First-principles data

When Th3P2N2 [No. 166] is calculated with r²SCAN shifted to the HSE06 gap, the ordinary-ray index of refraction at a wavelength of 589 nm is 3.81 and the n_c(589 nm) is 3.88. We ran r²SCAN+U shifted to the HSE06 gap on CaCo2(PO4)2 [No. 15] and found that its refractive index at 589 nm nearly normal to the bc plane is 1.70, its refractive index at 589 nm for light polarized along b is 1.71 and its n at 589 nm along the indicatrix axis 5° from the crystallographic c axis is 1.72. When ZnScInO4 [Imma] is calculated with r²SCAN shifted to the HSE06 gap, the refractive index for 589 nm light polarised parallel to the a-axis is 2.00, the refractive index at 589 nm for light polarized along b is 2.00 and the n_c(589 nm) is 1.99. When MgP4O11 [No. 14] is calculated with r²SCAN shifted to the HSE06 gap, the refractive index at 589 nm for light polarized along b is 1.53, the refractive index approximately perpendicular to (001) at a wavelength of 589 nm is 1.55 and the principal refractive index at 589 nm (5° from a) is 1.57. When Sr2ZnAsP [No. 36] is calculated with r²SCAN+rVV10 shifted to the HSE06 gap, the refractive index for 589 nm light polarised parallel to the a-axis is 3.50, the refractive index at 589 nm for light polarized along b is 3.40 and the n_c(589 nm) is 3.48. We ran r²SCAN shifted to the HSE06 gap on Ra2LaCu2TaO8 [No. 123] and found that its ordinary-ray index of refraction at a wavelength of 589 nm is 2.53 and its n_c(589 nm) is 2.10. We ran r²SCAN+rVV10 shifted to the HSE06 gap on HgHfSe2 [No. 166] and found that its ordinary-ray index of refraction at a wavelength of 589 nm is 4.56 and its n_c(589 nm) is 3.20. We ran r²SCAN+rVV10 shifted to the HSE06 gap on C20H26FNO2 [P1] and found that its index of refraction at 589 nm for light polarized almost perpendicular to the ac-plane is 1.58, its principal refractive index at 589 nm (37° from a) is 1.70 and its n at 589 nm along the indicatrix axis 22° from the crystallographic c axis is 1.73. We ran r²SCAN shifted to the HSE06 gap on Cs3Zn2PaO6 [No. 164] and found that its ordinary-ray index of refraction at a wavelength of 589 nm is 1.86 and its n_c(589 nm) is 1.83. When Na3O(NO2) [No. 108] is calculated with r²SCAN shifted to the HSE06 gap, the ordinary-ray index of refraction at a wavelength of 589 nm is 2.27 and the n_c(589 nm) is 2.15. We ran r²SCAN shifted to the HSE06 gap on Li7USe6 [No. 146] and found that its ordinary-ray index of refraction at a wavelength of 589 nm is 2.52 and its n_c(589 nm) is 2.62. When MnFeS2 [No. 115] is calculated with r²SCAN+rVV10 shifted to the HSE06 gap, the ordinary-ray index of refraction at a wavelength of 589 nm is 2.92 and the n_c(589 nm) is 2.29.